Simulation summary

| formula | space group | system | theory | result |
|---|---|---|---|---|
| cubic Pd₂MnGa | Fm-3m | under an applied pressure of 20 GPa | optB86b-vdW | avg. Fermi velocity vF 6.072 10⁵ m/s; maximum local spin moment 3.589 Bohr magnetons |
| MgRuAl | Amm2 | - | r2SCAN+D3(BJ)-ATM | E_form -0.33 eV atom⁻¹ |